Simulation summary

harmonic transition-state theory on optB88-vdW//rev-vdW-DF2 predicts that the reaction MoBr* + H* → Mo* + HBr* on Si-terminated hexagonal MoSi2(10-11) (remark: the same calculation in rev-vdW-DF2 missed its lab check on barriers; the saddle is mainly another motion than the bond's breaking) has a common logarithm of the rate constant of the forward reaction in s⁻¹ per site, at 200 °C and unit coverages of -12.1, a common logarithm of the rate constant of the forward reaction in s⁻¹ per site, at 300 °C and unit coverages of -7.5, a common logarithm of the rate constant of the forward reaction in s⁻¹ per site, at 400 °C and unit coverages of -4.2 and a log10 of the reverse reaction rate per site in s⁻¹ at unit coverages and 300 °C of 11.1.
harmonic transition-state theory on rev-vdW-DF2 gives the step Ir(acac)3* → Ir(CH₃C(O)CC(CH₃)O)(acac)2* + H* on the (211) face of iridium precovered by 1.1 acetylacetonate adsorbates per nm² (1.82 nm² cell, acac: acetylacetonate) (remark: this method missed its lab check on clean surfaces' barriers; may be too fast, as any rise to the separated fragments isn't counted) a log10(kf/s⁻¹) at 200 °C of 4.8, a log10(kf/s⁻¹) at 300 °C of 6.3 and a log10(kf/s⁻¹) at 400 °C of 7.4.
harmonic transition-state theory on rev-vdW-DF2 gives the reaction SiFI3* → SiI3* + F* on Si/Ti-terminated C54-TiSi2(131) (axes a < b < c) (remark: this method missed its lab check on barriers; an adsorbate has partly split; close to its periodic image, so may depend on the cell's size; the path may rise further; it probably has a faster way to split; only an estimate, as no saddle converged) a log10(kf/s⁻¹) at 200 °C of 5.7, a log10(kf/s⁻¹) at 300 °C of 6.9 and a log10(kf/s⁻¹) at 400 °C of 7.7.
harmonic transition-state theory on RPBE//rev-vdW-DF2 predicts that the reaction Ru(EtCp)(dmpd)* + O* → Ru(CH3C(CH2)CHC(CH2)CH2)(EtCp)* + OH* on Ru(10-15) precovered with 5.9 O per nm² (1.69 nm² cell, dmpd: 2,4-dimethylpentadienyl) (remark: the layer rearranges into a higher form than its reference, and a lower one may exist; the barrier may be far too high, as the path may not begin at the reactant's lowest pose; the search may have missed a lower arrangement of the layer; may be too fast, as any rise to the separated fragments isn't counted) has a common logarithm of the rate constant of the forward reaction in s⁻¹ per site, at 200 °C and unit coverages of -17.9, a common logarithm of the rate constant of the forward reaction in s⁻¹ per site, at 300 °C and unit coverages of -12.7 and a common logarithm of the rate constant of the forward reaction in s⁻¹ per site, at 400 °C and unit coverages of -9.1.
harmonic transition-state theory on r2SCAN+rVV10//rev-vdW-DF2 predicts that CCCHC(O)CO(a) → CCCHC(C)O(a) + O(a) on the Rh(100) facet (remark: the same calculation in rev-vdW-DF2 missed its lab check on barriers) has a log10(kf/s⁻¹) at 200 °C of 0.7, a log10(kf/s⁻¹) at 300 °C of 2.8, a log10(kf/s⁻¹) at 400 °C of 4.3 and a log10 of the reverse reaction rate per site in s⁻¹ at unit coverages and 300 °C of 2.3.
harmonic transition-state theory on RPBE//rev-vdW-DF2 gives the decomposition of surface-bound CH₃OH to surface-bound CH₂OH and H on Mo(110) with 4.5 coadsorbed N(CH₃)₂ per nm² (slab area 1.12 × 10⁻¹⁴ cm² per cell) (remark: the layer rearranges into a higher form than its reference, and a lower one may exist; the reactant is unbound in this method, so this means little) a log10(kf/s⁻¹) at 200 °C of 2.8, a log10(kf/s⁻¹) at 300 °C of 4.4 and a log10(kf/s⁻¹) at 400 °C of 5.5.
harmonic transition-state theory on r2SCAN+rVV10//rev-vdW-DF2 predicts that the reaction SiH2Cl2* → SiH2Cl* + Cl* on Co/Si-terminated CoSi2(110) (remark: the same calculation in rev-vdW-DF2 missed its lab check on barriers; it probably has a faster way to split) has a log10(kf/s⁻¹) at 200 °C of 7.4, a log10(kf/s⁻¹) at 300 °C of 8.2, a log10(kf/s⁻¹) at 400 °C of 8.8, a log10 of the reverse reaction rate per site in s⁻¹ at unit coverages and 300 °C of -1.8 and a log10 of the reaction probability per gas-surface collision at 300 °C of -4.0.
harmonic transition-state theory on optB88-vdW//rev-vdW-DF2 gives the decomposition of chemisorbed or physisorbed Hf(NH₂)F₄ to surface-bound Hf(NH)F₄ and H on Hf/N-terminated HfN(100) (remark: the same calculation in rev-vdW-DF2 missed its lab check on barriers) a log10(kf/s⁻¹) at 200 °C of -0.1, a log10(kf/s⁻¹) at 300 °C of 2.1, a log10(kf/s⁻¹) at 400 °C of 3.6 and a log10 of the reverse reaction rate per site in s⁻¹ at unit coverages and 300 °C of -3.4.
harmonic transition-state theory on optB88-vdW//rev-vdW-DF2 gives SiF₃N(CH₃)₂(ads) → SiF₂N(CH₃)₂(ads) + F(ads) on NiSi(010) (Ni/Si termination, b < a < c) (remark: the same calculation in rev-vdW-DF2 missed its lab check on barriers) a log10(kf/s⁻¹) at 200 °C of 7.8, a log10(kf/s⁻¹) at 300 °C of 8.4, a log10(kf/s⁻¹) at 400 °C of 8.9, a log10 of the reverse reaction rate per site in s⁻¹ at unit coverages and 300 °C of -0.5 and a log10 of the reaction probability per gas-surface collision at 300 °C of -4.3.
harmonic transition-state theory on optB88-vdW//rev-vdW-DF2 gives the reaction Al(N(CH3)2)2* → Al(N(CH3)2)* + N(CH3)2* on Al-terminated D023-ZrAl3(110) (remark: the same calculation in rev-vdW-DF2 missed its lab check on barriers) a log10(kf/s⁻¹) at 200 °C of 4.7, a log10(kf/s⁻¹) at 300 °C of 6.3, a log10(kf/s⁻¹) at 400 °C of 7.4 and a log10 of the reverse reaction rate per site in s⁻¹ at unit coverages and 300 °C of 6.9.
harmonic transition-state theory on r2SCAN+rVV10//rev-vdW-DF2 predicts that MoCl₄* → MoCl₃* + Cl* on Si-terminated Mo₃Si(110) with 7.4 Cl nm⁻² preadsorbed (slab area 1.35 × 10⁻¹⁴ cm² per cell) (remark: the same calculation in rev-vdW-DF2 missed its lab check on clean surfaces' barriers; the layer rearranges into a higher form than its reference, and a lower one may exist; may be too fast, as any rise to the separated fragments isn't counted) has a log10(kf/s⁻¹) at 200 °C of 9.4, a log10(kf/s⁻¹) at 300 °C of 9.9 and a log10(kf/s⁻¹) at 400 °C of 10.2.
harmonic transition-state theory on rev-vdW-DF2 gives C₂H₅(ads) → CH₃CH(ads) + H(ads) on Al-terminated Ni₂Al₃(10-11) (remark: this method missed its lab check on barriers) a log10(kf/s⁻¹) at 200 °C of -1.6, a log10(kf/s⁻¹) at 300 °C of 0.9, a log10(kf/s⁻¹) at 400 °C of 2.6 and a log10 of the reverse reaction rate per site in s⁻¹ at unit coverages and 300 °C of 0.4.
harmonic transition-state theory on RPBE//rev-vdW-DF2 predicts that the surface reaction RuCl₂* + H* ⟶ RuCl* + HCl* on the Al/Ru-terminated RuAl(110) slab (remark: the barrier may be too low, as DFT didn't follow the whole path; the saddle is mainly another motion than the bond's breaking) has a common logarithm of the rate constant of the forward reaction in s⁻¹ per site, at 200 °C and unit coverages of -6.0, a common logarithm of the rate constant of the forward reaction in s⁻¹ per site, at 300 °C and unit coverages of -2.4, a common logarithm of the rate constant of the forward reaction in s⁻¹ per site, at 400 °C and unit coverages of 0.1 and a log10 of the reverse reaction rate per site in s⁻¹ at unit coverages and 300 °C of 5.9.
harmonic transition-state theory on RPBE//rev-vdW-DF2 gives the reaction NbCp2* → Nb(cyclo[CCHCHCHCH])(Cp)* + H* on Si-terminated NbSi2(10-12) (remark: an adsorbate's ring lies on the surface, and has nearly left its metal) a log10(kf/s⁻¹) at 200 °C of 12.9, a log10(kf/s⁻¹) at 300 °C of 13.0 and a log10(kf/s⁻¹) at 400 °C of 13.1.
harmonic transition-state theory on RPBE//rev-vdW-DF2 predicts that CH₃CH(CH₂)CH₃ ligand loss from adsorbed Al(CH₃CH(CH₂)CH₃)2, Al(CH₃CH(CH₂)CH₃)2* → Al(CH₃CH(CH₂)CH₃)* + CH₃CH(CH₂)CH₃*, on the Al-terminated NiAl(100) surface (remark: the saddle has no imaginary mode on a rigid slab; the barrier may be too low, as DFT didn't follow the whole path) has a log10(kf/s⁻¹) at 200 °C of 11.6, a log10(kf/s⁻¹) at 300 °C of 11.8, a log10(kf/s⁻¹) at 400 °C of 11.9 and a log10 of the reverse reaction rate per site in s⁻¹ at unit coverages and 300 °C of 2.1.
harmonic transition-state theory on RPBE//rev-vdW-DF2 predicts that Co(CO)(NO)* dissociation into Co(NO)* and CO* on the Al/Co-terminated CoAl(110) surface (remark: a ligand is bound by another atom than usual; may include the slab's own magnetism) has a log10(kf/s⁻¹) at 200 °C of 13.0, a log10(kf/s⁻¹) at 300 °C of 13.1 and a log10(kf/s⁻¹) at 400 °C of 13.1.
harmonic transition-state theory on optB88-vdW//rev-vdW-DF2 gives the reaction PH* → H* + P* on Si-terminated Mo5Si3(110) (remark: the same calculation in rev-vdW-DF2 missed its lab check on barriers; the barrier may be too low, as DFT didn't follow the whole path) a log10(kf/s⁻¹) at 200 °C of 11.5, a log10(kf/s⁻¹) at 300 °C of 11.8, a log10(kf/s⁻¹) at 400 °C of 12.0 and a log10 of the reverse reaction rate per site in s⁻¹ at unit coverages and 300 °C of 5.8.
harmonic transition-state theory on r2SCAN+rVV10//rev-vdW-DF2 predicts that the reaction SiH3Cl* → SiH3* + Cl* on Si-terminated TaSi2(10-12) precovered with 7.9 Br per nm² (1.53 nm² cell) (remark: the same calculation in rev-vdW-DF2 missed its lab check on clean surfaces' barriers; the surface itself rearranges; an adsorbed state may be short-lived; the layer has a lower arrangement that the search missed; the layer rearranges into a higher form than its reference, and a lower one may exist; may include a further rebuilding of the surface) has a log10(kf/s⁻¹) at 200 °C of -11.3, a log10(kf/s⁻¹) at 300 °C of -7.6 and a log10(kf/s⁻¹) at 400 °C of -5.0.
harmonic transition-state theory on rev-vdW-DF2 predicts that the reaction AlH(CH3)Cl* → Al(CH3)Cl* + H* on Al/Cu-terminated θ-CuAl2(101) (remark: this method missed its lab check on barriers) has a log10(kf/s⁻¹) at 200 °C of 11.8, a log10(kf/s⁻¹) at 300 °C of 12.2, a log10(kf/s⁻¹) at 400 °C of 12.5, a log10 of the reverse reaction rate per site in s⁻¹ at unit coverages and 300 °C of 10.5 and a log10 of the reaction probability per gas-surface collision at 300 °C of 0.0.
harmonic transition-state theory on optB88-vdW//rev-vdW-DF2 gives dissociation of adsorbed SiHI₂ into SiI₂* and H* on the Ru/Si-terminated (110) surface of CsCl-type RuSi at an extra Si precoverage of 10.3 nm⁻² (slab area 0.97 × 10⁻¹⁴ cm² per cell) (remark: the same calculation in rev-vdW-DF2 missed its lab check on clean surfaces' barriers; the saddle has no imaginary mode on a rigid slab; the barrier may be too low, as DFT didn't follow the whole path) a log10(kf/s⁻¹) at 200 °C of 5.7, a log10(kf/s⁻¹) at 300 °C of 6.8, a log10(kf/s⁻¹) at 400 °C of 7.7 and a log10 of the reverse reaction rate per site in s⁻¹ at unit coverages and 300 °C of 1.4.
harmonic transition-state theory on optB88-vdW//rev-vdW-DF2 gives the reaction Ni(CH₂CHCH₂)₂* + O* → Ni(CH₂CHCH₂)* + CH₂CHCH₂O* on the Ni(111) surface (remark: the same calculation in rev-vdW-DF2 missed its lab check on barriers; the saddle is only one stage's, and another may be higher; DFT didn't follow the whole path) a common logarithm of the rate constant of the forward reaction in s⁻¹ per site, at 200 °C and unit coverages of 0.4, a common logarithm of the rate constant of the forward reaction in s⁻¹ per site, at 300 °C and unit coverages of 2.6, a common logarithm of the rate constant of the forward reaction in s⁻¹ per site, at 400 °C and unit coverages of 4.2 and a log10 of the reverse reaction rate per site in s⁻¹ at unit coverages and 300 °C of 5.8.